Simulation summary

crystal & symmetry & system & theory & remark & result \\
\hline
Bi2Sb2SeTe5 & Pm & - & PET-OMat-S+D3(BJ) (machine-learned potential) & - & formation energy -0.2 eV/atom \\
tetragonal ordered Hf$_{0.25}$Zr$_{0.75}$O$_2$ & I-42m, No. 121 & neutral Hf-on-Zr antisite defect (site 2 of 2), 24-atom cell, from the pure elements & MS2 & doubtful: it includes the strain energy of another functional's geometry & formation energy -0.1 eV \\
GeSi2N4 & Pm & Ce substituting for Si (site 1 of 4), 1 in 12 & PET-OMat-S (machine-learned potential) & - & substitution energy 1.6 eV \\
WP2 & C2/m & (100) surface, 11.1 Å film & PBEsol & - & mean distance to the nearest neighbour 2.402 Å; distance between the film's outermost nuclei 9.404 Å; shortest distance between two atoms 2.233 Å \\
(010) rhombohedral ordered CdSe$_{0.2}$Te$_{0.8}$ surface & R3m, No. 160 & 4.5 Å film & PBE & - & electron affinity 3.0 eV \\
(100) tetragonal Ag$_2$CuAl surface & I-4m2, No. 119 & 3.8 Å film & PBEsol & - & surface energy 1.3 J/m2 \\
orthorhombic SiO$_2$ & Pna2$_1$, No. 33 & neutral Li interstitial, 24-atom cell, Si-rich & PET-OMat-S (machine-learned potential) & - & formation energy 0.3 eV \\
hexagonal ordered Ba$_{0.75}$Ca$_{0.25}$ & P6$_3$/mmc, No. 194 & neutral Ba monovacancy, 24-atom cell & r2SCAN & - & density of states within about 0.4 eV of the Fermi level 1.689 states/eV per atom \\